Computed values

At the HSE level, As_Al in alpha-Al2O3 (R-3c) (charge +1, spin 1/2, about C3 symmetry, nucleus: Al with 6 O at 1.82 to 1.99 Å, 2.86 Å from the atom with the most spin, mean of 3 alike) (remark: this charge is never the stable one) shows an aluminum-27 nuclear quadrupole coupling eQV_zz/h of -2.53 MHz, a η of 0.57, a Voronoi atomic spin population ρ of -0.001 electrons, a site-projected net spin of s character (PAW sphere) of -0.001 electrons and an atomic p spin population ρp (PAW sphere) of -0.001 electrons.
According to PBEsol on HSE06 geometries, the (O_N–H_i) defect complex in 2H-AlN (charge +1, spin 1/2, about Cs symmetry, nucleus: Al with 4 N at 1.88 to 1.90 Å, 4.01 Å from the atom with the most spin) (remark: this charge is never the stable one) has an aluminum-27 nuclear quadrupole coupling eQV_zz/h of 1.90 MHz and a Voronoi atomic spin population ρ of 0.010 electrons.